Simulation summary

formula & symmetry & case & method & remark & result \\
\hline
(100)-oriented CoCu$_{2}$Ni$_{3}$ surface & Pmn2$_{1}$ & 4.9 Å film & HSE03 & - & calculated energy band gap 0.00 eV \\
ordered In$_{0.5}$Al$_{0.5}$S & I4/mcm & point defect V$_{\mathrm{S}}^{0}$, 32-atom cell & GGA-PBEsol & - & average DOS within approximately ±0.4 eV of the Fermi level 0.103 states/eV per atom \\
Mo$_{2}$O$_{6}$TiV & R3 & point defect Sc$_{\mathrm{Ti}}$, 1 in 4 & r2SCAN+rVV10 & doubtful: the cells may differ in a second way, such as a distortion that only some of them made, so their differences needn't come from the stated change & average DOS within approximately ±0.4 eV of the Fermi level 0.160 states/eV per atom; electron spin polarization in an energy window around E$_{F}$ -12.74 % \\
Hf$_{2}$S$_{2}$Se$_{4}$Zr & - & point defect S$_{\mathrm{Se}}^{0}$ (next to 2 Hf and 1 Zr) in a sheet, 27-atom cell & HISS & - & electron affinity χ 4.88 eV \\
ZrTaCo2Ni2 & Imm2 & - & GGA-PBEsol & - & mixing energy relative to ZrTaCo$_{4}$ and ZrTaNi$_{4}$ in the F-43m structure -3.853 meV per atom \\
Co2PtNi2Al5 & P4mm & neutral Al-on-Ni antisite (site 1 of 2), 40-atom cell & GGA-PBEsol & - & average DOS within approximately ±0.4 eV of the Fermi level 0.452 states/eV per atom \\
Au$_{2}$Ba$_{5}$Bi & Fmmm & - & HSE06 & - & calculated occupied-unoccupied gap 0.000 eV \\
Bi3AsS3 & P21/m & (010) surface, 10.3 Å film & TASK & - & ionization potential 4.61 eV \\
Co$_{3}$NiRh$_{2}$ & P3m1 & - & SevenNet-0 (machine-learned potential) & without LO-TO splitting & ω$_{max}$(Γ) 311 cm^-1 \\
Rb4I7Cl & Amm2 & - & r²SCAN & doubtful & m$_{h}$* (harmonic average over directions) 0.945 m0 \\
(110)-oriented Ir$_{4}$RuY$_{5}$ surface & P4/mmm & 4.8 Å film & HSE06 & - & work function 3.19 eV \\
Heusler AlCo$_{2}$Nb & Fm-3m & point defect Cd$_{\mathrm{Nb}}$, 1 in 8 & r²SCAN & - & average DOS within approximately ±0.4 eV of the Fermi level 0.350 states/eV per atom; electron spin polarization in an energy window around E$_{F}$ 54.76 %; total spin magnetic moment of the cell 13 μ_B; max. atomic spin moment m$_{s}$ 1.115 μ_B \\
Ag6InAl & R-3 & Mg substituting for In, 1 in 4 & r²SCAN & - & average DOS within approximately ±0.4 eV of the Fermi level 0.273 states/eV per atom \\
AlGa$_{4}$NP$_{4}$ & P1 & - & r2SCAN+D4 & doubtful: it includes the strain energy of another functional's geometry & heat of formation -0.56 eV/atom \\
ordered Sn$_{0.5}$Ge$_{0.5}$ & C2/m & - & r²SCAN & - & mean atomic volume 28.7 Å3/atom \\
RuIr3 & P4/mmm & - & LDA (VWN) & - & average DOS within approximately ±0.4 eV of the Fermi level 0.921 states/eV per atom \\